formula	symmetry	system	functional	result
cubic Ni3Ru	Pm-3m	-	r2SCAN	average volume per atom 11.3 Å^3/atom
cubic H3HgK	Pm-3m	-	r2SCAN	D(E) averaged from about 0.2 eV below to about 0.2 eV above E_F 0.112 states/eV per atom
trigonal CrCs2F6Li	P-3m1	-	HSE06	computed E_g 5.58 eV
Ti3InN	Pm-3m	+1.2% biaxial strain in the (111) plane	HSEsol	computed E_g 0.00 eV